{"formula": "F-covered α-cristobalite SiO2(101), 4.9 F per nm²", "case": "ligand transfer F* + SiHCl(CH3)2 → Cl* + SiHF(CH3)2, which hands Cl to a top Si atom (originally bonded to 3 O and 1 F), surface area of 1.63 nm² per cell", "xc": "r2SCAN+rVV10", "zero-point correction to the activation barrier from the adsorbed state [eV]": -0.01, "zero-point energy correction to the transition-state energy, relative to the separated reactants [eV]": 0.01, "ZPVE correction to the adsorption energy before reaction [eV]": 0.02, "ZPVE correction to ΔE_rxn (separated products relative to separated reactants) [eV]": -0.01}
{"formula": "F-terminated Si(100)-(2×1), one F per dimer atom", "case": "etch step (*Si)2(*SiF)GeF + HF(g) → (*Si)(*SiF)GeF2 + *SiH (HF breaking the Ge-Si back bond; Ge in place of the reacting Si atom), surface area of 1.18 nm² per cell", "xc": "r2SCAN+rVV10", "zero-point correction to the activation barrier from the adsorbed state [eV]": -0.14, "zero-point energy correction to the transition-state energy, relative to the separated reactants [eV]": -0.07, "ZPVE correction to the adsorption energy before reaction [eV]": 0.08, "zero-point contribution to the reaction energy, referenced to the separated reactants and taken to the product [eV]": 0.01}
{"formula": "adsorbate-free Ge-terminated Si(001) surface with 2×1 periodicity", "case": "reaction PH3(g) → PH2* + H* (dissociative adsorption) at the two atoms of one dimer (bare Ge and bare Ge), A = 2.36 nm² per surface cell", "xc": "r2SCAN+rVV10", "zero-point energy correction to the activation energy from the adsorbed state [eV]": -0.10, "zero-point energy correction to the transition-state energy relative to the separated reactants [eV]": -0.02, "change in zero-point energy on adsorption, before reaction [eV]": 0.09, "ΔE_ZPE of the product state, referenced to the separated reactants [eV]": 0.04}